Calculated properties

triclinic As1 Ba2 Cs2 K1 O12 W2 (space group P1̄, triclinic) by r2SCAN0 => net spin moment 0.00 Bohr magnetons per atom
LaGdCuTiO6 (space group P-1) by r2SCAN+U => net spin moment 0.00 Bohr magnetons per atom
tetragonal O6 W1 Zr2 (space group P4₂/nmc, tetragonal) by r2SCAN+U (remark: the magnetic order is undecided) => net spin moment 0.22 Bohr magnetons per atom
tetragonal F13 H8 K6 Mg7 Na1 (space group P4mm, tetragonal) by r2SCAN => net spin moment 0.00 Bohr magnetons per atom
triclinic F3 Mo4 Nb3 S14 Sr3 (space group P1, triclinic) by r2SCAN => net spin moment 0.00 Bohr magnetons per atom
cubic Al1 La1 Zn12 (space group Fm3̄c, cubic) by LDA => net spin moment 0.00 Bohr magnetons per atom
tetragonal I6 Pd1 Tl4 (space group P4/mnc, tetragonal) by r2SCAN+rVV10 => net spin moment 0.00 Bohr magnetons per atom
BaMn3 (space group P63/mmc) by r2SCAN => net spin moment 0.00 Bohr magnetons per atom
monoclinic Hg1 Sb3 Zn2 (space group P2₁/c, monoclinic) by r2SCAN => net spin moment 0.00 Bohr magnetons per atom
monoclinic As6 Be1 Zn8 (space group P2₁, monoclinic) by r2SCANh => net spin moment 0.00 Bohr magnetons per atom
Ti4NbC3N2 (space group C2/m) by r2SCAN => net spin moment 0.00 Bohr magnetons per atom
(Se6)(Te3Se3) (space group R3) by r2SCAN+rVV10 => net spin moment 0.00 Bohr magnetons per atom
WMoB8 (space group P-6m2) by r2SCAN => net spin moment 0.00 Bohr magnetons per atom
trigonal tin ditelluride (space group P3̄m1, trigonal) by vdW-DF3-opt2 => net spin moment 0.00 Bohr magnetons per atom
Er11Ga2Si10 (space group Immm) by r2SCAN+rVV10 (remark: 4f moments left out) => net spin moment 0.00 Bohr magnetons per atom
hexagonal Pb1 Sr2 (space group P6₃/mmc, hexagonal) by r2SCAN => net spin moment 0.00 Bohr magnetons per atom